Simulation summary

| Compound | Functional | Δz of Pt from the topmost clean-surface atoms (positive outward) [Å] | Shift of Pt from its lattice site [Å] | Pt–Al NN distance [Å] | Pt–Ni NN distance [Å] | Bader effective charge of Pt [e] | Largest shift in a host atom's position [Å] |
|---|---|---|---|---|---|---|---|
| Pt in place of one Ni atom 4.2 Å below the Al/Ni-terminated NiAl(110) surface | rev-vdW-DF2 | -4.13 | 0.03 | 2.56 | 2.86 | -2.73 | 0.12 |